- NiSbO4 [I41md]: HSE06 calculated Eg (direct) 0.88 eV
- Ca3Cr2O8 [C2, monoclinic]: HSE06 calculated Eg (direct) 2.33 eV
- K2NaCrF6 [Fm-3m]: HSE06 calculated Eg (direct) 5.89 eV
- ZnSnP2O7 [P-1, triclinic]: HSE06 calculated Eg (direct) 4.56 eV, calculated band gap including spin-orbit coupling 4.45 eV, calculated direct band gap with SOC 4.55 eV